Calculated properties

Compound  Symmetry  System  Functional  Remark  Result
indium gallium aluminum nitride (InGaAl2N4)  I-4  at 2.5 GPa  PBEsol  without LO-TO splitting  highest-frequency Γ mode without LO–TO splitting 718 cm-1
Ge3Si2C  Imm2  at 15 GPa  PBEsol  -  volume per atom 16 Å^3/atom
TiWGe2Si2  C2  -  PBE  -  DOS within ~0.2 eV of EF 0.410 states/eV per atom
Ca-Pd compound CaPd5  P6/mmm  -  PBEsol  -  DOS within ~0.2 eV of EF 0.848 states/eV per atom